Task: estimate the r²SCAN ΔSCF on HSE06 geometries result for an N atom (bonded to 2 Al at 1.83 to 1.99 Å and 2 Ga at 1.90 to 1.91 Å; 4.6 Å from the defect's centre; 1.3 Å into the Al0.25Ga0.75N from the interface at the N face (000-1) of Al0.25Ga0.75N) at an N vacancy (charge +1; 5.8 Å into the Al0.25Ga0.75N from the interface at the N face (000-1) of Al0.25Ga0.75N) in a stack of Si3N4 on polar-face Al0.25Ga0.75N (remark: atoms' shifts narrowly missed their lab check; one small model of the interface).
Answer: core-level N 1s binding-energy shift (relative to the same atom without the defect) 1.20 eV

Q: What does TASK on r²SCAN geometries give for CdTe:Na (F-43m, N_Na = 2.3×10²⁰ cm⁻³, 1.56% of Cd sites) (periodic array of neutral dopants, at the undoped r2SCAN+rVV10 lattice, no spin-orbit coupling) (remark: not checked against measurements)?
A: The Fermi level below the valence band edge is 0.077 eV and the Fermi level below the conduction band edge is 2.075 eV.

Task: estimate the DFT-HSE06 result for a Si–vacancy defect pair (Si_Al–V_O) in rhombohedral LaAlO3 in #167 (in its lowest form at each charge) (remark: rough, as the host's stress is far from linear; not checked against measurements).
Answer: change in formation energy at a hydrostatic volume change of -1.5% (charge +1, Fermi level at the valence band top) -97 meV, change in formation energy at a hydrostatic volume change of +1.5% (charge +1, Fermi level at the valence band top) 87 meV, change in formation energy at +2% biaxial strain in the (001) plane (charge +1, Fermi level at the valence band top) 260 meV, change in formation energy at -1% strain under uniaxial stress along [100] in the most favourable orientation (charge +1, Fermi level at the valence band top) 42 meV and change in formation energy at +1% strain under uniaxial stress along [100] in the most favourable orientation (charge +1, Fermi level at the valence band top) 46 meV

Q: What does PBEsol on HSE06 geometries give for a Co-on-La substitution in hexagonal La2O3 (charge -2, spin 1, about C1 symmetry, nucleus: Co with 3 O at 1.91 to 2.29 Å and 2 La at 3.08 to 3.10 Å, part of the defect and with the most spin)?
A: The net spin on the atom (in its Voronoi cell) is 1.891 electrons.